Calculations on ScV2N2I (P-6m2) with SCAN yield a volume of 14 Å³/atom.
With LDA, we obtain for K4PI (R-3m) a volume of 39 Å³/atom.
Calculations on Pd3HgCd3Sn (Pm) (-1% biaxial strain in the (100) plane) with SevenNet-l3i5 (machine-learned potential) yield a volume of 19 Å³/atom.
Calculations on ordered Mg0.625Cd0.375S (P222) (-0.5% uniaxial strain along [100]) with GGA-PBEsol yield a volume of 23 Å³/atom.